Calculated properties

Formula; Space group; System; Functional; Lowest ω_opt(Γ) (< 0 if imaginary) [cm⁻¹]
ordered GeS0.5Se1.5; Cm, #8; -2.4% biaxial strain in the (001) plane; rVV10; 61.55